At the DFT-r2SCAN level, AgAu6Zn2 (P-62m) shows an interband ε2 (0.5 eV) of 151, an interband ε2 (0.75 eV) of 80, an interband ε2 (1 eV) of 25, an interband ε2 (1.25 eV) of 13, an interband ε2 (1.5 eV) of 10 and an interband ε2 (2 eV) of 8.3.

According to DFT-r2SCAN, Cu4AuBi (F-43m) has a states at Fermi level with spin-orbit coupling of 0.24 per eV per atom.

At the DFT-r2SCAN level, Mg2Ni3Si (#194) shows a resistivity times mean free path along worst axis of 24.5 ×10⁻¹⁶ Ω m².

According to DFT-r2SCAN, Ba3Mo2O9 (R-3c) has a bulk over shear modulus of 2.84, a longitudinal sound speed of 4.33 km/s, a transverse sound speed of 2.12 km/s, a mean sound speed of 2.38 km/s, a Debye temperature of 289 K and a minimum lattice thermal conductivity of 0.79 W/(m K).

According to DFT-HSE06, ordered Cs0.8Rb0.2Cl (#139) has a calculated least direct gap of 6.25 eV and a calculated band gap with spin-orbit coupling of 6.16 eV.

At the DFT-r2SCAN level, Ba2Ag3Al4Ge (#115) shows an absorption of a small sphere in water (400 to 700 nm) of 20 μm²/μm³ and an absorption of a small sphere in water (700 to 1350 nm) of 6.0 μm²/μm³.

According to DFT-r2SCAN, BaSr2RhO5 (Immm) has a bulk over shear modulus of 1.94, a longitudinal sound speed of 5.74 km/s, a transverse sound speed of 3.17 km/s, a mean sound speed of 3.54 km/s, a Debye temperature of 426 K and a minimum lattice thermal conductivity of 1.1 W/(m K).

According to r²SCAN+rVV10, Tl3Dy2SbTe6 (#12) has an electron mass (at 2° from [10−1]) of 0.092 m_e, an electron mass (at 3° from [101]) of 0.52 m_e and an electron mass (along b) of 0.55 m_e.

At the DFT-r2SCAN level, Y3Rh4Ga2 (#12) shows a volume of 19.4 Å³/atom.

According to r²SCAN+rVV10 shifted to the HSE06 gap, Cu2NpCl6 (#14) has a refractive index at 589 nm (along b) of 2.13, a refractive index at 589 nm (at 6° from c) of 2.31 and a refractive index at 589 nm (nearly perpendicular to the bc plane) of 2.62.

According to r²SCAN+U, K2AgFeF6 (#225) has a distance to the next valence band of its spin of 0.24 eV.

According to r²SCAN+rVV10, SbAs3Se6 (P21/m) has a field gradient Vzz (Sb) of -13.5 ×10²¹ V/m², a field gradient's asymmetry (Sb) of 0.53, a quadrupole coupling size (Sb) of 177 MHz and a highest NQR line (Sb) of 50.6 MHz.